First-principles data

La2FeTe4 (#2) by r²SCAN+rVV10 → formation enthalpy -1.27 eV/atom
Sc2SnGe (#12) by r2SCAN (remark: the magnetic order is undecided) → magnetization M 0.05 μ_B/atom
germanium carbide (#51) by r²SCAN+rVV10 → mass density 4.20 g/cm3, decomposition energy (negative if stable) 59 meV/atom, cohesive energy E_c 5.83 eV/atom, density of states at the Fermi energy 0.01 per eV per atom
CdAl3Sb5 (#81) by r²SCAN+rVV10 → calculated energy band gap 0.99 eV
MnIrAl (#139), (001) facet by r2SCAN → surface energy γ 1.83 J m-2
BeP2 (I41/amd) by r²SCAN+rVV10 → mass density 2.52 g/cm3, cohesive energy E_c 4.00 eV/atom, density of states at the Fermi energy 0.01 per eV per atom; vs expt.: BeP2 (phase not stated): density 2.49 g/cm³
Mn3PtGa2 (#187), (11-20) facet by r2SCAN → surface energy γ 1.31 J m-2
NdFeO3 (Pnma), (010) surface by r2SCAN → surface energy γ 1.24 J m-2
HfS2 (P63/mmc), (0001) surface by r²SCAN+rVV10 → surface energy γ 0.15 J m-2
Sn2MoTe5 (#143) by r²SCAN+rVV10 → mass density 6.60 g/cm3, decomposition energy (negative if stable) 48 meV/atom, cohesive energy E_c 3.40 eV/atom, density of states at the Fermi energy 0.32 per eV per atom
ZrRu2O6 (#31) by r2SCAN → magnetization M 0.00 μ_B/atom
Zn3(PO4)2 (P-1) by r2SCAN → rigidity modulus 41 GPa, Young modulus 107 GPa
FeSe (P4/nmm) by r2SCAN → mass density 5.02 g/cm3, decomposition energy (negative if stable) -25 meV/atom, cohesive energy E_c 4.01 eV/atom; vs expt.: density 6.78 g/cm³, cohesive energy 707 kJ/mol (heats of formation)
CsPbBSe3 (#194) by r²SCAN+rVV10 → volume 31.1 Å3/atom
FePdSb4 (#10), double counting: fixed, kelvin: 600 by PBEsol+DMFT at 600 K with a fixed double counting, paramagnetic → DMFT bandgap E_g in the PM phase 0.0 eV, DMFT mass enhancement 2.00, Sommerfeld coefficient γ per formula unit from DMFT 18.0 mJ/(mol K²), largest screened local moment along one axis from paramagnetic DMFT 0.70 μB, maximum DMFT instantaneous local moment √⟨m_z²⟩ 1.75 μB
FeWCl6 (Pmma), (011) surface by r²SCAN+U+rVV10 → surface energy γ 0.11 J m-2